When ordered ZnSe0.5Te0.5 (R3m) (-2.4% equibiaxial strain in (0001)) is calculated with PET-MAD-S 1.6 (machine-learned potential), the V/N is 24.7 Å3/atom. When In2AsP (P3m1) is calculated with AM05, the V/N is 26.9 Å3/atom. We ran CHGNet 0.3.0 (machine-learned potential) on LaAgSn2O6 (P4/mmm) (at 8 GPa) and found that its V/N is 13.0 Å3/atom. We ran SevenNet-l3i5+D3(BJ) (machine-learned potential) on Sr3HfTiO7 (I4mm) (-2.4% biaxial strain in the (001) plane) and found that its V/N is 13.4 Å3/atom.